Computed values

Task: estimate the vdW-DF-cx result for Cu4La3SbO4S2Se2 (I4mm, tetragonal) (remark: doubtful: it includes the strain energy of another functional's geometry).
Answer: formation energy referenced to the P4mm phases of Cu2Sb2O2SSe and Cu2La2O2SSe -6.383 meV atom⁻¹